Within r²SCAN+rVV10, nitrogen substituting for oxygen (NO) in sodium trithiophosphate (Cmc2<sub>1</sub>) (substitution level 1/4) is found to have a total magnetization of the cell of 1 μ_B and a largest atomic spin magnetic moment of 0.491 μ_B.